At the r²SCAN+rVV10 level, the TiO₂(110) (P4₂/mnm)/4H SiC(101̄0) interface shows an interface separation energy of 1.86 J m-2, a minimum distance across the interface d_min of 1.48 Å and an interface dipole (ID) of 0.29 eV.
At the r²SCAN+rVV10 with HSE06 band edges level, the WN(0001)/BaCO₃(100) interface (remark: this method failed a lab check: a barrier's change between two metals on one substrate) shows a Schottky barrier height for electrons of 2.57 eV and a Schottky barrier height for holes of 3.70 eV.